amorphous In-Ga-Zn oxide (In:Ga:Zn = 4:1:1), O atom (bonded to 1 Ga and 3 Zn; 2.95 Å from the defect) at an O vacancy (charge 0; the missing O was bonded to 1 In, 1 Ga and 2 Zn; nearest metals Ga at 1.6 Å, In at 1.7 Å, Zn at 2.4 Å, Zn at 2.5 Å and Zn at 3.5 Å); DFT (r2SCAN) (remark: such values missed their lab check; a learned potential made the glass; the sign means little, as η is near 1); C_Q (e²qQ/h) of ¹⁷O 1.74 MHz; asymmetry parameter η of the electric field gradient tensor 0.91
non-crystalline In–Ga–Zn oxide with [In]:[Ga]:[Zn] = 5:1:3, O atom (bonded to 3 In and 1 Zn; 3.78 Å from the defect) at interstitial H (charge -1; as H on metal; nearest metals In at 1.8 Å, In at 2.1 Å, Zn at 2.3 Å, In at 3.2 Å and In at 3.3 Å); DFT (r2SCAN) (remark: such values missed their lab check; a learned potential made the glass; usually not the lowest form at this charge; includes a lasting rearrangement of the glass); C_Q (e²qQ/h) of ¹⁷O 1.67 MHz; asymmetry parameter η of the electric field gradient tensor 0.34
non-crystalline InGaZnO₄, O atom (bonded to 1 In, 1 Ga and 1 Zn; to 1 In, 1 Ga and 2 Zn without the defect; 2.66 Å from the defect) at an O vacancy holding one H (charge +1; as H on metal; the missing O was bonded to 1 In, 1 Ga and 1 Zn; nearest metals Ga at 1.7 Å, Zn at 2.1 Å, In at 2.3 Å, Zn at 2.8 Å and Zn at 3.0 Å); HSE06 on r²SCAN geometries (remark: such values missed their lab check; a learned potential made the glass; the sign means little, as η is near 1); C_Q (e²qQ/h) of ¹⁷O 2.72 MHz
non-crystalline In-Zn oxide of metal composition In:Zn = 5:1, O atom (bonded to 3 In; 3.50 Å from the defect) at an O vacancy holding two H (charge +2; as one H on metal and a hydroxyl; the missing O was bonded to 3 In; nearest metals In at 2.1 Å, In at 2.1 Å, In at 2.3 Å, In at 3.4 Å and In at 3.6 Å); LAK on r²SCAN geometries (remark: such values missed their lab check; a learned potential made the glass; includes a lasting rearrangement of the glass); C_Q (e²qQ/h) of ¹⁷O 4.09 MHz